Calculated properties

Crystal	Space group	Case	Method	Remark	Result
CdHgSe2	P-4m2	Bi substituting for Se, 12.5% Bi	DFT (PBEsol)	-	calculated highest occupied to lowest unoccupied eigenvalue gap 0.000 eV
In2Ga3As4Sb	R3m	-	r2SCAN+D4	-	calculated highest occupied to lowest unoccupied eigenvalue gap 0.000 eV
tetragonal C$_{8}$Si$_{5}$Zr$_{3}$	P$\bar{4}$	P substitutional on Si (site 4 of 4), 1 in every 10 substituted	DFT-LDA	-	calculated highest occupied to lowest unoccupied eigenvalue gap 0.000 eV
S$_{2}$W	-	neutral W monovacancy in a sheet, supercell of 36 atoms	HSE06 hybrid DFT	-	calculated highest occupied to lowest unoccupied eigenvalue gap 0.796 eV
chalcopyrite CuInS2	I-42d	-	DFT-LDA	-	calculated highest occupied to lowest unoccupied eigenvalue gap 0.025 eV
hexagonal CdH$_{2}$O$_{2}$	-	neutral H monovacancy, supercell of 30 atoms	HSE06 hybrid DFT	-	calculated highest occupied to lowest unoccupied eigenvalue gap 2.162 eV; total spin moment m$_{s}$ of the cell 1 μ_B; maximum spin magnetic moment on a single atom 0.723 μ_B
tetragonal ordered AlAs$_{0.5}$P$_{0.5}$	P$\bar{4}$m2	neutral Al-on-As antisite defect, supercell of 32 atoms	DFT (PBEsol)	doubtful: the moment doesn't fit the electron count, so bands are partly filled on this k-mesh	calculated highest occupied to lowest unoccupied eigenvalue gap 0.000 eV
triclinic As$_{3}$Ga$_{2}$In	P1	-	DFT-LDA	-	calculated highest occupied to lowest unoccupied eigenvalue gap 0.000 eV
CdZn2In2O6	R3m	neutral Zn-on-In antisite (5-fold site), 44-atom cell	HSE06+D3(BJ)	-	calculated highest occupied to lowest unoccupied eigenvalue gap 1.324 eV; total spin moment m$_{s}$ of the cell 1 μ_B; maximum spin magnetic moment on a single atom 0.747 μ_B
trigonal As$_{5}$In$_{6}$Sb	P3m1	neutral In monovacancy (site 1 of 6), supercell of 36 atoms	DFT (PBEsol)	doubtful: the moment doesn't fit the electron count, so bands are partly filled on this k-mesh	calculated highest occupied to lowest unoccupied eigenvalue gap 0.000 eV
GaAs	I-4m2	Si substituting for Ga, under -2% of biaxial strain in the (001) plane, 3.7% Si	AM05	-	calculated highest occupied to lowest unoccupied eigenvalue gap 0.000 eV
orthorhombic ordered Sn$_{0.75}$Ge$_{0.25}$O$_{2}$	Pmmm	F substitutional on O (site 3 of 4), 1 in every 16 substituted	r2SCAN meta-GGA	-	calculated highest occupied to lowest unoccupied eigenvalue gap 0.000 eV